Rb3GdB2O6 in P-3m1, trigonal / r²SCAN / hydrostatic pressure coefficient of the energy gap 144 meV/GPa / calculated band gap volume deformation potential -6.03 eV / calculated change in the smallest direct energy gap per unit volumetric strain -6.03 eV / logarithmic derivative of the magnetic moment with respect to volume 0.01 / inverse volume compressibility 41.8 GPa
NiPa2Si3 in Pmm2, orthorhombic / r²SCAN / imaginary part of the dielectric constant due to interband transitions at 3 eV 13 / imaginary part of the dielectric constant due to interband transitions at 5 eV 11
Gd2CCl in R-3m, rhombohedral / r²SCAN / σ_abs/V for a small spherical nanoparticle in water at λ = 400–700 nm 11 μm²/μm³ / σ_abs/V for a small spherical nanoparticle in water at λ = 700–1350 nm 14 μm²/μm³
Ba2LiGeH in P2_1/m, monoclinic / r2SCAN+rVV10 / closest Li–H contact distance 2.05 angstrom / closest Ba–H contact distance 2.82 angstrom / closest Li–Ge contact distance 2.82 angstrom
InMg4Ba2Si3 in P-4m2, tetragonal / r²SCAN / wavelength of the dip in R(λ) 650 nm / reflectivity at the dip wavelength 39 %
NpScCaO6 in P-31c, trigonal / r²SCAN / calculated smallest same-k valence-to-conduction gap with SOC 1.15 eV
In4HgTe2Se in P2/m, monoclinic / r2SCAN+rVV10 / incompressibility 46 GPa
Cs3Pb2I2Cl5 in I4/mmm / r2SCAN+rVV10 / energy spacing of the two uppermost valence bands 0.35 eV
HfLi2F6 in P-31m, trigonal / r²SCAN / effective mass of holes in the a–b plane 12 mₑ / c-axis hole effective mass 3.2 mₑ
La3RuAu in Pnma / r²SCAN / lanthanum 5d occupation number per atom 2.1 / occupied La 5d band centre relative to E_F -1.89 eV / lanthanum 4f occupation number per atom 0.2 / occupied La 4f band centre relative to E_F -1.90 eV / ruthenium 4d occupation number per atom 7.4 / occupied Ru 4d band centre relative to E_F -2.30 eV
In2Ni4Y2La in C2/m, monoclinic / r²SCAN / mean atoms-in-molecules (AIM) basin volume for La 23.2 Å3 / mean atoms-in-molecules (AIM) basin volume for Y 16.6 Å3 / mean atoms-in-molecules (AIM) basin volume for Ni 18.9 Å3 / mean atoms-in-molecules (AIM) basin volume for In 24.2 Å3
CrMnRbSe3 in P2_1/m, monoclinic / r2SCAN+rVV10 shifted to the HSE06 gap / calculated absorption threshold measured from the band-gap energy 0.28 eV / direct absorption onset at α = 10 μm⁻¹ 2.53 eV / direct absorption coefficient at 589 nm 0.33 per μm / ideal solar cell efficiency for a 0.5 μm thick absorber with direct absorption only 16.9 %
MoGaScO6 in P4_2nm, tetragonal / r²SCAN / molybdenum 4d occupation number per atom 3.3 / centre of gravity of the occupied Mo 4d states with respect to the top of the valence band -4.64 eV / oxygen 2p occupation number per atom 4.9 / centre of gravity of the occupied O 2p states with respect to the top of the valence band -2.69 eV
PdCoNa2O4 in P2/m, monoclinic / r2SCAN+U / principal EFG component V_zz at the Co site 3.41 ×10²¹ V/m² / η_Q(Co) 0.28 / Co NQCC (absolute value) 34.7 MHz / frequency of the uppermost Co NQR line 7.37 MHz
Sn2InY in P4/mmm, tetragonal / r²SCAN / ΔH_f -0.46 eV atom⁻¹
NiMg14La in Amm2, orthorhombic / r²SCAN / closest Mg–Ni contact distance 2.71 angstrom / shortest Mg–Mg bond length 2.89 angstrom / closest La–Ni contact distance 3.10 angstrom
Sr2GeTe2S2 in P21/m / r2SCAN+rVV10 / 44 component of the elastic stiffness tensor in Voigt notation 22.2 GPa / 55 component of the elastic stiffness tensor in Voigt notation 25.4 GPa / 66 component of the elastic stiffness tensor in Voigt notation 15.9 GPa / 15 component of the elastic stiffness tensor in Voigt notation -7.7 GPa / 25 component of the elastic stiffness tensor in Voigt notation 1.8 GPa / 35 component of the elastic stiffness tensor in Voigt notation 7.7 GPa
Bi4FeS7 in C2/m / r²SCAN / mean atoms-in-molecules (AIM) basin volume for Bi 22.5 Å3 / mean atoms-in-molecules (AIM) basin volume for Fe 12.1 Å3 / mean atoms-in-molecules (AIM) basin volume for S 27.4 Å3
Sc4Fe2In5 in P2/m / r²SCAN / mean atoms-in-molecules (AIM) basin volume for Sc 12.3 Å3 / mean atoms-in-molecules (AIM) basin volume for Fe 19.7 Å3 / mean atoms-in-molecules (AIM) basin volume for In 28.1 Å3
WUKO6 in Imma, orthorhombic / r2SCAN+U / mean atomic volume 17.3 A^3/atom
IrPm6O12 in R-3, rhombohedral / r2SCAN shifted to the HSE06 gap / long-wavelength limit of the optical refractive index n_∞ 2.23 / electronic part of the relative permittivity (ε_el) 4.95 / refractive index at a wavelength of 589 nm 2.52 / Δn(λ → ∞) 0.046 / 589 nm birefringence 0.045 / direct absorption onset at α = 1 μm⁻¹ 2.23 eV
Ni3S8 in R-3 / r²SCAN / bare plasma frequency ω_pl 2.65 eV / RMS Fermi velocity 3.57 ×10⁵ m/s / ρ·λ 28.0 ×10⁻¹⁶ Ω m² / smallest principal plasma frequency 2.63 eV / ω_p,max 2.66 eV / ρλ along the most favorable axis 27.9 ×10⁻¹⁶ Ω m²
Li3FrCl4 in Cmcm, orthorhombic / r²SCAN / effective mass of electrons 0.44 mₑ
Al4AuPtY2 in Amm2, orthorhombic / r²SCAN / yttrium 4d occupation number per atom 2.2 / occupied Y 4d band centre relative to E_F -2.57 eV / platinum 5d occupation number per atom 9.0 / occupied Pt 5d band centre relative to E_F -4.17 eV / gold 5d occupation number per atom 9.5 / occupied Au 5d band centre relative to E_F -6.03 eV
RuNbP in Pnma, orthorhombic / HSE / calculated band gap E_g 0.00 eV
CuNi4Co2 in R-3m, rhombohedral / r²SCAN / bare plasma frequency ω_pl 6.91 eV / RMS Fermi velocity 4.66 ×10⁵ m/s / ρ·λ 5.95 ×10⁻¹⁶ Ω m² / smallest principal plasma frequency 5.54 eV / ω_p,max 7.51 eV / ρλ along the most favorable axis 4.68 ×10⁻¹⁶ Ω m²
CdMg2S3 in Fdd2, orthorhombic / r²SCAN / 11 component of the elastic stiffness tensor in Voigt notation 92.9 GPa / 12 component of the elastic stiffness tensor in Voigt notation 33.7 GPa / 13 component of the elastic stiffness tensor in Voigt notation 52.6 GPa / 22 component of the elastic stiffness tensor in Voigt notation 93.1 GPa / 23 component of the elastic stiffness tensor in Voigt notation 52.6 GPa / 33 component of the elastic stiffness tensor in Voigt notation 74.4 GPa
AlCrRu2 in P4/mmm, tetragonal / r²SCAN / ruthenium 4d occupation number per atom 7.4 / occupied Ru 4d band centre relative to E_F -2.81 eV / chromium 3d occupation number per atom 4.9 / occupied Cr 3d band centre relative to E_F -2.47 eV / aluminum 3p occupation number per atom 2.1 / occupied Al 3p band centre relative to E_F -3.94 eV
Cu3Si in I4/mmm, tetragonal / r²SCAN / incompressibility 164 GPa
PbAt2 in R-3m, rhombohedral / r2SCAN + SOC / r2SCAN gap with SOC 0.64 eV
Bi2Rh3La2 in I2_13, cubic / r²SCAN / R at λ = 450 nm 41 % / R at λ = 550 nm 44 % / R at λ = 633 nm 46 % / R at λ = 650 nm 47 %
cubic perovskite YbCsF3 / r²SCAN / N_5d(E_F) of Yb in states/(eV·Yb atom) 0.001 / N_4f(E_F) of Yb in states/(eV·Yb atom) 1.40 / N_2p(E_F) of F in states/(eV·F atom) 0.003